First-principles data

compound & system & functional & remark & result \\
\hline
α-cristobalite SiO$_2$(101) slab with single (Q3) silanols at a coverage of 4.9 nm⁻² & O atom (in C2H8GaHfO3; bonded to Ga and Hf; accepting an H bond from O) of the adsorbed product of the step Hf-O-H* + GaMe3 → Hf-O-GaMe2* + CH4 (earlier: HfCl4 binds at O-H and loses Cl as HCl, then H2O replaces the grafted group's Cl with OH, releasing HCl (three times)), surface concentration Γ = 0.61 nm⁻² & HSE06 ΔSCF on r2SCAN+rVV10 geometries & its lab check passed, but had no case like this; the product may have lower forms & core-level O 1s binding energy (from the vacuum level of the adsorbate-free surface, calibrated to one measured line) 535.72 eV; core-level O 1s binding-energy shift (relative to the substrate's own line) -2.23 eV \\
bare, unpassivated amorphous InGaZnO$_4$ & surface O atom (bonded to 2 Ga, and to Si of the adsorbate; 0.2 Å below the adsorbate-free surface's top heavy atom) beside intact adsorbed Si(OEt)4, surface concentration Γ = 0.86 nm⁻² & r2SCAN ΔSCF on r2SCAN+rVV10 geometries & its lab check passed, but had no case like this; one small patch, and a learned potential made the glass; at best metastable, as a reacted form is lower & core-level O 1s binding energy (from the vacuum level of the adsorbate-free surface, calibrated to one measured line) 537.04 eV; core-level O 1s binding-energy shift (relative to the substrate's own line) 1.00 eV; initial-state part of the O 1s shift (relative to the substrate's own line) 0.31 eV; final-state (screening) part of the O 1s shift (relative to the substrate's own line) 0.69 eV \\
hydroxylated α-Al$_2$O$_3$(0001) surface with 15.3 bridging OH groups per nm² & O atom (in C2H6AlO3; bonded to 2 O) of the adsorbed product of the step O-AlMe2* + O3 → O-AlMe(CH2-OOOH)* (earlier: AlMe3 monomer binds at O-H and loses Me as CH4), surface concentration Γ = 0.73 nm⁻² & PBEsol ΔSCF on r2SCAN+rVV10 geometries & its lab check passed, but had no case like this; the product may have lower forms; less sure, as electrons probably drifted into a level that the hole pulls down & core-level O 1s binding energy (from the vacuum level of the adsorbate-free surface, calibrated to one measured line) 538.31 eV; core-level O 1s binding-energy shift (relative to the substrate's own line) 3.97 eV \\
hydroxyl-covered anatase TiO$_2$(001) with a terminal OH density of 4.7 × 10¹⁴ cm⁻² & O atom (in C2F3O2; bonded to C, and to Ti of the surface) of the adsorbed product of the step OH* + CF3COOH → O2CCF3* + H2O, surface concentration Γ = 0.78 nm⁻² & HSE06 ΔSCF on r2SCAN+rVV10 geometries & its lab check passed, but had no case like this; the real surface's full reconstruction is left out; the product may have lower forms & core-level O 1s binding energy (from the vacuum level of the adsorbate-free surface, calibrated to one measured line) 537.78 eV; core-level O 1s binding-energy shift (relative to the substrate's own line) 2.02 eV \\
pristine TiN(100) & O atom (bonded to H and C; donating an H bond to N) of intact adsorbed EtCOOH, surface concentration Γ = 0.86 nm⁻² & PBEsol ΔSCF on r2SCAN+rVV10 geometries & its lab check passed, but had no case like this; at best metastable, as a reacted form is lower; the hole is probably overscreened in this small cell & core-level O 1s binding energy (from the Fermi level, calibrated to one measured line) 533.67 eV \\
bare Ru(0001) slab & O atom (in C3NiO3; bonded to C; O-C 1.17 Å; one of 2 alike) of the adsorbed product of the step Ni(CO)4 → Ni(CO)3* + CO*, surface concentration Γ = 0.99 nm⁻² & PBEsol ΔSCF on r2SCAN+rVV10 geometries & its lab check passed, but had no case like this; the product may have lower forms & core-level O 1s binding energy (from the Fermi level, calibrated to one measured line) 531.32 eV \\
Mo(110) surface with a 1/2 ML (2×1) oxygen overlayer in threefold sites & O atom (bonded to C and Hf; one of 2 alike) of intact adsorbed Hf(OMe)4, surface concentration Γ = 0.89 nm⁻² & RPBE ΔSCF on r2SCAN+rVV10 geometries & its lab check passed, but had no case like this; the hole is probably overscreened in this small cell & core-level O 1s binding energy (from the Fermi level, calibrated to one measured line) 531.37 eV \\
a-HfO$_2$ (6.7 OH/nm²) & surface O atom (bonded to H and Hf, and to Al of the adsorbate; donating an H bond to O; 1.1 Å below the adsorbate-free surface's top heavy atom) beside intact adsorbed AlMe2Cl, surface concentration Γ = 0.84 nm⁻² & PBEsol ΔSCF on r2SCAN+rVV10 geometries & its lab check passed, but had no case like this; one small patch, and a learned potential made the glass & core-level O 1s binding energy (from the vacuum level of the adsorbate-free surface, calibrated to one measured line) 536.14 eV; core-level O 1s binding-energy shift (relative to the substrate's own line) 1.62 eV \\
bare (001) surface of C54-TiSi$_2$ & O atom (bonded to Mo, and to Si and Ti of the surface) of intact adsorbed MoO2Cl2, surface concentration Γ = 0.64 nm⁻² & RPBE ΔSCF on r2SCAN+rVV10 geometries & its lab check passed, but had no case like this; the thin slab distorts; the surface is metastable, as it has a lower form; partly dissociated, with a bond stretched by over 18%; at best metastable, as a reacted form is lower & core-level O 1s binding energy (from the Fermi level, calibrated to one measured line) 530.03 eV \\
pristine CoSi$_2$(111) terminated by a complete Si–Co–Si triple layer & O atom (bonded to H, and to Si and Co of the surface) of intact adsorbed OH, surface concentration Γ = 0.91 nm⁻² & PBEsol ΔSCF on r2SCAN+rVV10 geometries & its lab check passed, but had no case like this & core-level O 1s binding energy (from the Fermi level, calibrated to one measured line) 532.06 eV \\
Si0.5Ge0.5(100), with OH on each dimer's Si and H on its Ge, on alternate sides of the row & surface O atom (bonded to 2 H; accepting an H bond from O, donating an H bond to O; 0.4 Å above the adsorbate-free surface's top heavy atom) beside reacted H2O2 (split into O (on Si), OH (on Si) and H2O (with OH from the slab, with no bond to the surface)), coverage 0.82 per nm² & PBEsol ΔSCF on r2SCAN+rVV10 geometries & one random arrangement of the alloy; other products may be lower & core-level O 1s binding energy (from the vacuum level of the adsorbate-free surface, calibrated to one measured line) 537.51 eV \\